Computed values

[GGA-PBEsol] Sr2MgAg3Al4 (space group P-4m2), point defect Ag_i⁰, calculated in a cell of 30 atoms: maximum displacement of a host atom from its unrelaxed position = 2.124 Å
[rSCAN] C15 NbCo2 (space group Fd-3m), substitutional vanadium impurity at the Co site, 1 in every 16 substituted (remark: doubtful: the average over energy may be far from the value at the Fermi level itself, and can even change the other way): average DOS within approximately ±0.4 eV of the Fermi level = 1.367 states/eV per atom
[PET-OMat-S (machine-learned potential)] CaAu3Zn3 (space group P63/m), (0001) surface, 4.2 Å film: surface energy γ = 0.67 J/m²
[DFT-LDA] Mg3Ga (space group P-6m2), (11-20) surface, 4.8-Å-thick slab: work function φ = 3.65 eV
[vdW-DF2] LaTaO4 (space group Cmc21), point defect Ir_Ta, 1 in every 4 substituted (remark: doubtful: it includes the strain energy of another functional's geometry): substitutional energy = 8.94 eV
[r2SCAN+D3(BJ)] Ti4N3 (space group I4/mmm), (100) surface, 4.2-Å-thick slab: average DOS within approximately ±0.2 eV of the Fermi level = 0.522 states/eV per atom
[HSE] Ti6PdAu (space group Pm-3), point defect V_Pd⁰, calculated in a cell of 32 atoms: average DOS within approximately ±0.4 eV of the Fermi level = 0.709 states/eV per atom
[r²SCAN] Ta4NbVN6 (space group P-6), neutral vanadium on the Ta site (site 1 of 3), 36-atom simulation cell, with respect to the elemental phases: energy of formation = 0.37 eV